At the mBEEF level, AlB2-type NbB$_2$ shows a mean atomic volume of 9.1 Å³ per atom.

At the DFT (r2SCAN) level, P1 Sr1 in #12 shows a mean distance between the strontium site and the 8 closest atoms of 3.203 angstrom.

At the hybrid DFT (HSE06) level, YAg2 in I4/mmm shows a mean atomic volume of 21.6 Å³ per atom.

According to DFT (r2SCAN), Li2 Na1 O3 in #155 has a formation energy from the elements of -1.27 eV atom⁻¹.